First-principles data

Task: estimate the r2SCAN on HSE06 geometries result for Ca on Al's site next to Hf on Al's site in wurtzite AlN [P63mc] (charge -1, spin 1/2, about C1 symmetry, nucleus: Al with 4 N at 1.81 to 1.90 Å, 3.29 Å from the atom with the most spin) (remark: the isotropic part lacks core polarization).
Answer: isotropic hyperfine parameter a for ²⁷Al 35.9 MHz and ²⁷Al anisotropic hyperfine constant b (A∥ = a + 2b) 1.67 MHz